First-principles data

Formula & Space group & System & Functional & Remark & Defect formation energy [eV] \\
\hline
ordered W$_{0.5}$Mo$_{0.5}$Se$_{2}$ & P$\bar{6}$m2 & point defect Mo$_{i}$[0], vs. pure elements, 24 atoms/cell & rVV10 & - & 4.1 \\
Cu$_{2}$MnGaSe$_{4}$ & I$\bar{4}$2m & point defect V$_{Ga}$[0], vs. pure elements, 32 atoms/cell & DFT (LDA) & doubtful: it includes the strain energy of another functional's geometry & 2.7 \\